HSE06 gives ZnHgCaS3 [P3m1, trigonal] a theoretical energy gap of 1.63 eV.
r²SCAN+D3(BJ)-ATM+SOC predicts that ZnHg2Cd2S5 [R3m, rhombohedral] has a hole conductivity effective mass (directional harmonic mean) of 0.404 m_e.
RPA@r²SCAN predicts that Al3Ag2Sr [P6/mmm, hexagonal] has a formation enthalpy of -0.28 eV atom⁻¹.
PBEsol gives Zn2Rh3Sb [P-3m1, trigonal] (remark: without LO-TO splitting) a maximum zone-center phonon frequency (no LO-TO splitting) of 206 1/cm.
SevenNet-l3i5 (machine-learned potential) predicts that AlCrBi2O6 [R3, rhombohedral] has a bulk modulus B0 of 119 GPa.
r²SCAN+D4 gives Zn3Al [C2/m] (-1% biaxial strain in the (010) plane) a density of states within about 0.2 eV of the Fermi energy of 0.258 states/eV per atom and a mean magnitude of the group velocity on the Fermi surface of 14.08 10⁵ m/s.
HSE06+D3 gives ICl3 [P-1, triclinic] a softest optical mode frequency at q = 0 (negative if unstable) of 38.60 1/cm.
BEEF-vdW predicts that Ga4Se2Te3S [P1, triclinic] has a formation enthalpy of -0.47 eV atom⁻¹.